DFT results

1. aqueous cleavage of the Si-O bond of Si(CH3)-O at a corner of the cage Si4O6, whose other corners bear H (a cluster model of a low-k organosilicate) by water (helped by H3PO4), 3 further explicit waters, etchant at 1 mol/L, direct path with no adduct: r2SCAN-D4/SMD//B3LYP-D4 (remark: this method missed its lab check) Gibbs free energy of the reactant complex relative to the separated reactants at 25 °C 20.5 kJ/mol, Gibbs free energy of the transition state (Si–O formation, Si–O cleavage and 4 H transfers) relative to the separated reactants at 25 °C 67.3 kJ/mol, Gibbs energy ΔG of the post-reactive complex relative to the reactants at infinite separation (25 °C) -48.7 kJ/mol
2. rupture of the Si–N linkage upon HF2⁻ attack on SiF3–N(SiH3)2 (a molecular model of silicon nitride) in aqueous media, 3 further explicit waters, etchant at 1 mol/L, associative path: DLPNO-CCSD(T)/CBS//B3LYP-D4 plus ωB97M-V/SMD solvation (remark: this method missed its lab check) Gibbs free energy of the reactant complex relative to the separated reactants at 25 °C 30.2 kJ/mol, ΔG for forming the first intermediate, an adduct, from the separate reactants at 25 °C -18.3 kJ/mol, Gibbs free energy of TS2 (Si–F bond formation with H transfer) relative to the separated reactants at 25 °C 14.3 kJ/mol, Gibbs free energy of the second intermediate (adduct) relative to the separated reactants at 25 °C 2.3 kJ/mol, ΔG(TS3, 2 H transfers) vs. separated reactants at 25 °C 13.1 kJ/mol, Gibbs free energy of the third intermediate (adduct) relative to the separated reactants at 25 °C -61.4 kJ/mol
3. the aqueous oxidation of the Si-H bond of Si(SiH3)3-H (a cluster model of silicon) by H2O2 with HF, 3 further explicit waters, etchant at 1 mol/L, its parts already together, one-step oxidation: PBE0-D3(BJ)/SMD//B3LYP-D4 (remark: this method missed its lab check) Gibbs free energy of the reactant complex relative to the separated reactants at 25 °C 23.8 kJ/mol, Gibbs energy of activation Δ‡G from separate reactants (T = 25 °C, making Si–O and H–O, breaking Si–H and O–O, transferring 4 H) 129.9 kJ/mol, Gibbs energy ΔG of the post-reactive complex relative to the reactants at infinite separation (25 °C) -381.6 kJ/mol
4. rupture of the Si–N linkage upon HF2⁻ attack on Si(NHSiH3)2(NH2)–NH2 (a molecular model of silicon nitride) in aqueous media, 3 further explicit waters, etchant at 1 mol/L, associative path: DLPNO-CCSD(T)/CBS//B3LYP-D4 plus ωB97M-V/SMD solvation (remark: this method missed its lab check) Gibbs free energy of the reactant complex relative to the separated reactants at 25 °C 28.4 kJ/mol, ΔG_TS1 relative to the sum of the isolated reactants (Si–F bond making, T = 25 °C) 40.2 kJ/mol, ΔG for forming the first intermediate, an adduct, from the separate reactants at 25 °C -20.2 kJ/mol, Gibbs free energy of the second intermediate (adduct) relative to the separated reactants at 25 °C -20.9 kJ/mol, Gibbs free energy of TS2 (Si–N bond cleavage) relative to the separated reactants at 25 °C -9.3 kJ/mol, Gibbs energy ΔG of the post-reactive complex relative to the reactants at infinite separation (25 °C) -53.6 kJ/mol
5. the aqueous cleavage of the Si-N bond of SiF3-NHSiH3 (a cluster model of silicon nitride) by water (helped by acetic acid), 3 further explicit waters, etchant at 1 mol/L, associative path: r2SCAN-D4/SMD//B3LYP-D4 (remark: this method missed its lab check) Gibbs free energy of the reactant complex relative to the separated reactants at 25 °C 18.5 kJ/mol, ΔG for forming the first intermediate, an adduct, from the separate reactants at 25 °C -0.7 kJ/mol, Gibbs free energy of the second intermediate (adduct) relative to the separated reactants at 25 °C -0.5 kJ/mol, ΔG(TS3, 2 H transfers) vs. separated reactants at 25 °C 6.7 kJ/mol, Gibbs free energy of the third intermediate (adduct) relative to the separated reactants at 25 °C -18.5 kJ/mol, Gibbs energy ΔG of the post-reactive complex relative to the reactants at infinite separation (25 °C) -51.0 kJ/mol
6. Si-Si bond cleavage by aqueous HF2⁻ in the Si(OSiH3)3-SiH3 cluster model of silicon beneath its native oxide, 3 further explicit waters, etchant at 1 mol/L, associative path: ωB97M-V/SMD//B3LYP-D4 (remark: this method missed its lab check) Gibbs free energy of the reactant complex relative to the separated reactants at 25 °C 35.9 kJ/mol, ΔG_TS1 relative to the sum of the isolated reactants (Si–F bond making, T = 25 °C) 46.3 kJ/mol, ΔG for forming the first intermediate, an adduct, from the separate reactants at 25 °C 35.5 kJ/mol, Gibbs energy change from the separated reactants to transition state 2 (Si–Si bond scission) at 25 °C 75.9 kJ/mol, Gibbs free energy of the second intermediate (bond cleaved, new group on the central atom) relative to the separated reactants at 25 °C 50.3 kJ/mol, ΔG(TS3, 2 H transfers) vs. separated reactants at 25 °C 56.1 kJ/mol
7. the aqueous cleavage of the Si-N bond of SiH3-NHSiH3 (a cluster model of hydrogen-rich nitride or polysilazane) by HF, 3 further explicit waters, etchant at 1 mol/L, associative path: ωB97M-V/C-PCM//B3LYP-D4 (remark: this method missed its lab check) Gibbs free energy of the reactant complex relative to the separated reactants at 25 °C 33.8 kJ/mol, ΔG_TS1 relative to the sum of the isolated reactants (Si–F bond making, T = 25 °C) 65.6 kJ/mol, G_rel of the intermediate (adduct, 25 °C, separated reactants as reference) -18.2 kJ/mol, Gibbs free energy of TS2 (Si–N bond cleavage) relative to the separated reactants at 25 °C -3.9 kJ/mol, Gibbs energy ΔG of the post-reactive complex relative to the reactants at infinite separation (25 °C) -14.8 kJ/mol
8. aqueous-phase scission of the germanium–silicon bond in GeH2(SiH3)-SiH3 (a molecular model for SiGe) by the OH⁻ ion, 3 further explicit waters, etchant at 1 mol/L, direct path with no adduct: DLPNO-CCSD(T)/CBS//B3LYP-D4 plus ωB97M-V/SMD solvation (remark: this method missed its lab check) Gibbs free energy of the reactant complex relative to the separated reactants at 25 °C 35.9 kJ/mol, Gibbs free energy of the intermediate (bond cleaved, new group on the central atom) relative to the separated reactants at 25 °C 114.2 kJ/mol, G(TS2) − G(separated reactants) for H transfer at 25 °C 126.5 kJ/mol, Gibbs energy ΔG of the post-reactive complex relative to the reactants at infinite separation (25 °C) 31.9 kJ/mol
9. hydrolysis of the Zr–O bond in the ZrO2 cluster model Zr(OH)2F-OZr(OH)3 by H2O in aqueous solution, 3 further explicit waters, in pure water, hydrolysis: r2SCAN-D4/SMD//B3LYP-D4 (remark: this method missed its lab check; includes the metal's uptake of water; the metal may hold too few waters; forms with a further bridge, which can be much lower, were left out) Gibbs free energy of the reactant complex relative to the separated reactants at 25 °C -84.5 kJ/mol, free energy change from the separate reactants to the Zr-O bond-breaking transition state at 25 °C -36.2 kJ/mol, Gibbs energy ΔG of the post-reactive complex relative to the reactants at infinite separation (25 °C) -56.8 kJ/mol
10. aqueous cleavage of the Si-C bond of Si(OH)3-CH2SiH3 (a cluster model of SiC or SiCO) by two HF, 3 further explicit waters, etchant at 1 mol/L, its parts already together, associative path: PBE0-D3(BJ)/SMD//B3LYP-D4 (remark: this method missed its lab check) Gibbs free energy of the reactant complex relative to the separated reactants at 25 °C 17.3 kJ/mol, ΔG_TS1 relative to the sum of the isolated reactants (Si–F bond making, T = 25 °C) 66.8 kJ/mol, G_rel of the intermediate (adduct, 25 °C, separated reactants as reference) 58.3 kJ/mol, free energy of the second transition state (Si–C bond breaking and hydrogen transfer) relative to the isolated reactants at 25 °C 162.8 kJ/mol, Gibbs energy ΔG of the post-reactive complex relative to the reactants at infinite separation (25 °C) -72.7 kJ/mol
11. the aqueous cleavage of the Si-Si bond of SiH(OH)2-SiH3 (a cluster model of silicon) by OH⁻, 3 further explicit waters, etchant at 1 mol/L, associative path: DLPNO-CCSD(T)/CBS//B3LYP-D4 plus ωB97M-V/SMD solvation (remark: this method missed its lab check) Gibbs free energy of the reactant complex relative to the separated reactants at 25 °C -9.0 kJ/mol, free energy of TS1 (Si–O formation with H transfer) relative to the isolated reactants at 25 °C 34.2 kJ/mol, ΔG for forming the first intermediate, an adduct, from the separate reactants at 25 °C 5.7 kJ/mol, Gibbs energy change from the separated reactants to transition state 2 (Si–Si bond scission) at 25 °C 15.9 kJ/mol, Gibbs free energy of the second intermediate (bond cleaved, new group on the central atom) relative to the separated reactants at 25 °C -21.5 kJ/mol, ΔG(TS3, H transfer) vs. separated reactants at 25 °C -13.8 kJ/mol
12. aqueous cleavage of the B-O bond of [B(OH)F2-OSiH3]⁻ (a cluster model of borosilicate glass) by HF with H3O⁺, 3 further explicit waters, etchant at 1 mol/L, its parts already together, dissociative path: LC-ωPBE-D3(BJ)/SMD//B3LYP-D4 (remark: this method missed its lab check) Gibbs free energy of the reactant complex relative to the separated reactants at 25 °C 0.0 kJ/mol, Gibbs energy of the first transition state relative to the separated reactants (B-O breaks and 2 H transfers, 25 °C) 51.2 kJ/mol, G(intermediate) − G(separated reactants) at 25 °C (bond cleaved, no new bond in its place) 45.7 kJ/mol, Gibbs energy ΔG of the post-reactive complex relative to the reactants at infinite separation (25 °C) -12.5 kJ/mol
13. Sn–O bond cleavage in Sn(OH)3-OSn(OH)3 (a cluster model of SnO2) by HBr in aqueous solution, 3 further explicit waters, etchant at 1 mol/L, its parts already together, a path on which the metal first binds the new group: PBE0-D3(BJ)/SMD//B3LYP-D4 (remark: this method missed its lab check; includes the metal's uptake of water; the metal may hold too few waters; forms with a further bridge, which can be much lower, were left out) Gibbs free energy of the reactant complex relative to the separated reactants at 25 °C -74.0 kJ/mol, free energy of TS1 (Sn–Br formation with H transfer) relative to the isolated reactants at 25 °C -50.2 kJ/mol, Gibbs free energy of the intermediate (bond intact, new non-water ligand on the metal) relative to the separated reactants at 25 °C -112.1 kJ/mol, Gibbs free energy of TS2 (Sn–O bond cleavage) relative to the separated reactants at 25 °C -68.2 kJ/mol, Gibbs energy ΔG of the post-reactive complex relative to the reactants at infinite separation (25 °C) -73.4 kJ/mol
14. aqueous Zr-O scission with the HF/H3O⁺ pair as the etchant (Zr(OH)3-OZr(OH)3 cluster for ZrO2), 3 further explicit waters, etchant at 1 mol/L, its parts already together, a path on which the metal first binds the new group: ωB97M-V/C-PCM//B3LYP-D4 (remark: this method missed its lab check; includes the metal's uptake of water; the metal may hold too few waters; forms with a further bridge, which can be much lower, were left out) Gibbs free energy of the reactant complex relative to the separated reactants at 25 °C -174.6 kJ/mol, ΔG_TS1 relative to the sum of the isolated reactants (Zr–F bond making, T = 25 °C) -126.2 kJ/mol, Gibbs free energy of the intermediate (bond intact, new non-water ligand on the metal) relative to the separated reactants at 25 °C -228.7 kJ/mol, Gibbs free energy of TS2 (Zr–O bond cleavage) relative to the separated reactants at 25 °C -169.6 kJ/mol, Gibbs energy ΔG of the post-reactive complex relative to the reactants at infinite separation (25 °C) -171.2 kJ/mol
15. aqueous-phase Zn–O bond scission by HF in the Zn(OH)(H2O)2–OSn(OH)3 cluster model of In-, Ga-, Zn- or Sn-based oxides (IGZO, ITO, etc.), 3 further explicit waters, etchant at 1 mol/L, a path on which the metal first binds the new group: PBE0-D3(BJ)/SMD//B3LYP-D4 (remark: this method missed its lab check; includes the metal's uptake of water; the metal may hold too few waters; forms with a further bridge, which can be much lower, were left out) Gibbs free energy of the reactant complex relative to the separated reactants at 25 °C -92.3 kJ/mol, ΔG_TS1 relative to the sum of the isolated reactants (Zn–F bond making, T = 25 °C) -71.8 kJ/mol, Gibbs free energy of the intermediate (bond intact, new non-water ligand on the metal) relative to the separated reactants at 25 °C -98.2 kJ/mol, Gibbs free energy of TS2 (Zn–O bond cleavage) relative to the separated reactants at 25 °C -56.8 kJ/mol, Gibbs energy ΔG of the post-reactive complex relative to the reactants at infinite separation (25 °C) -84.1 kJ/mol
16. aqueous cleavage of the Si-O bond of Si(OSiH3)2(SiH3)-OSiH3 (a cluster model of silicon's native oxide) by HF2⁻, 3 further explicit waters, etchant at 1 mol/L, associative path: ωB97M-V/C-PCM//B3LYP-D4 (remark: this method missed its lab check) Gibbs free energy of the reactant complex relative to the separated reactants at 25 °C 41.6 kJ/mol, ΔG_TS1 relative to the sum of the isolated reactants (Si–F bond making, T = 25 °C) 44.2 kJ/mol, G_rel of the intermediate (adduct, 25 °C, separated reactants as reference) 35.2 kJ/mol, ΔG_TS2 (Si-O breaking + H transfer, T = 25 °C, relative to the free reactants) 57.3 kJ/mol, Gibbs energy ΔG of the post-reactive complex relative to the reactants at infinite separation (25 °C) 15.4 kJ/mol